Calculated properties

compound & case & theory & remark & coating thickness t (highest atom of the surface before coating to highest atom of the monolayer, H ignored) [Å] \\
\hline
pristine TiN(100) & ordered monolayer of the phosphonic acid C8H19O3P (R-PO(OH)2 → RPO3H* + ½ H2, R = octyl), Γ = 4.48 molecules nm⁻², 2/cell & rev-vdW-DF2 & this kind of calculation missed its lab check & 11.3 \\
bare α-Al2O3(0001) & ordered monolayer of the carboxylic acid C3H6O2 (R-COOH → RCOO* + H*, R = ethyl, H* on a surface anion), 3.41 molecules per nm², 2 per cell & rev-vdW-DF2 & this kind of calculation missed its lab check; a surface atom has sunk, which raises the work function, and another form may be as low & 4.8 \\
bare Cu(111) & ordered monolayer of the carboxylic acid C7HF5O2 (R-COOH → RCOO* + ½ H2, R = pentafluorophenyl), 3.04 molecules per nm², 1 per cell & rev-vdW-DF2 & this kind of calculation missed its lab check & 6.3 \\
(110) face of bare molybdenum & ordered monolayer of the amine C8H19N (R-NH2 → RNH2*, R = octyl), Γ = 4.77 molecules nm⁻², 1/cell & rev-vdW-DF2 & this kind of calculation missed its lab check & 11.2 \\
bare monoclinic HfO2(-111) & ordered monolayer of the alcohol C12H26O (R-OH → RO* + H*, R = dodecyl, H* on a surface anion), 4.58 molecules per nm², 2 per cell & rev-vdW-DF2 & this kind of calculation missed its lab check; protons moved, so the layer isn't quite the equation's product & 12.5 \\
bare W(110) & ordered monolayer of the amine C4H11N (R-NH2 → RNH2*, R = butyl), 4.04 molecules per nm², 2 per cell & rev-vdW-DF2 & this kind of calculation missed its lab check & 6.0 \\
bare Cu2O(111) & ordered monolayer of the carboxylic acid C12H24O3 (R-COOH → RCOO* + H*, R = 11-hydroxyundecyl, H* on a surface anion), 3.23 molecules per nm², 1 per cell & rev-vdW-DF2 & this kind of calculation missed its lab check; a non-stoichiometric surface may be more stable; protons moved, so the layer isn't quite the equation's product; includes a rearrangement of the surface & 10.9 \\
bare Ag(111) & ordered monolayer of the thiol C4H10S (R-SH → RS* + ½ H2, R = butyl), 4.63 molecules per nm², 1 per cell & rev-vdW-DF2 & this kind of calculation missed its lab check; without the metal adatoms that real thiolates bind & 5.9 \\
bare rutile TiO2(110) & ordered monolayer of the thiol C8H18S (R-SH → RS* + H*, R = octyl, H* on a surface anion), 5.23 molecules per nm², 2 per cell & rev-vdW-DF2 & this kind of calculation missed its lab check; sensitive to the slab's thickness; not every molecule is bonded to the surface; protons moved, so the layer isn't quite the equation's product & 11.0 \\
bare (001)-oriented monoclinic WO$_3$ surface & ordered monolayer of the phosphonic acid C12H24F3O3P (R-PO(OH)2 → RPO3H* + H*, R = 12,12,12-trifluorododecyl, H* on a surface anion), Γ = 3.69 molecules nm⁻², 2/cell & rev-vdW-DF2 & this kind of calculation missed its lab check; protons moved, so the layer isn't quite the equation's product & 12.6 \\
(111) face of bare gold & ordered monolayer of the phosphonic acid C8H19O3P (R-PO(OH)2 → RPO3H* + ½ H2, R = octyl), Γ = 3.92 molecules nm⁻², 2/cell & rev-vdW-DF2 & this kind of calculation missed its lab check; without the herringbone reconstruction & 10.4 \\
bare wurtzite ZnO(10-10) & ordered monolayer of the phosphonic acid C12H27O3P (R-PO(OH)2 → RPO3H* + H*, R = dodecyl, H* on a surface anion), Γ = 3.98 molecules nm⁻², 2/cell & rev-vdW-DF2 & this kind of calculation missed its lab check; a proton has passed between the heads, so the equation gives their average form & 14.0 \\
bare (-111)-oriented monoclinic ZrO$_2$ surface & ordered monolayer of the thiol C12H10S (R-SH → RS* + H*, R = biphenyl-4-yl, H* on a surface anion), Γ = 2.25 molecules nm⁻², 1/cell & rev-vdW-DF2 & this kind of calculation missed its lab check & 5.8 \\
(110) face of bare tantalum & ordered monolayer of the thiol C2H6S (R-SH → RS* + ½ H2, R = ethyl), Γ = 3.72 molecules nm⁻², 2/cell & rev-vdW-DF2 & this kind of calculation missed its lab check & 4.0 \\
H–Si(111) (one H on each surface Si) & ordered monolayer of the alkyne C8H6 (Si-H* + R-C≡CH → Si-CH=CHR*, R = phenyl), Γ = 3.13 molecules nm⁻², 2/cell & rev-vdW-DF2 & this kind of calculation missed its lab check & 7.0 \\
(0001) face of bare cobalt & ordered monolayer of the alkyne C6H10 (R-C≡CH → RCC* + ½ H2, R = butyl), Γ = 5.44 molecules nm⁻², 2/cell & rev-vdW-DF2 & this kind of calculation missed its lab check & 6.4 \\
(111) face of bare iridium & ordered monolayer of the thiol C12H26S (R-SH → RS* + ½ H2, R = dodecyl), Γ = 5.24 molecules nm⁻², 1/cell & rev-vdW-DF2 & this kind of calculation missed its lab check & 17.3 \\
(0001) face of bare ruthenium & ordered monolayer of the alcohol C18H38O (R-OH → RO* + ½ H2, R = octadecyl), Γ = 4.54 molecules nm⁻², 2/cell & rev-vdW-DF2 & this kind of calculation missed its lab check & 19.5 \\
hydroxylated α-quartz SiO$_2$(0001) (9.7 geminal silanols/nm²) & ordered monolayer of the aminosilane C16H34F3NSi (O-H* + R-SiMe2(NMe2) → O-SiMe2R* + HNMe2, R = 12,12,12-trifluorododecyl), Γ = 3.25 molecules nm⁻², 2/cell & rev-vdW-DF2 & this kind of calculation missed its lab check & 13.1 \\